DFT results

MgPbSSe (P-4m2, No. 115), keeping the CdMgSSe lattice by GGA-PBEsol (remark: without LO-TO splitting) → top zone-centre optical mode 444 cm-1
Pd2TiTa (P4mm, No. 99) by HSE (remark: without LO-TO splitting) → top zone-centre optical mode 278 cm-1
Zr2YN3 (P-3m1, No. 164) by PET-OMat-S (machine-learned potential) (remark: without LO-TO splitting) → top zone-centre optical mode 475 cm-1
Sn2Be2P3As (C2, No. 5), (001) in-plane biaxial strain of +1.2% by r²SCAN (remark: without LO-TO splitting) → top zone-centre optical mode 540 cm-1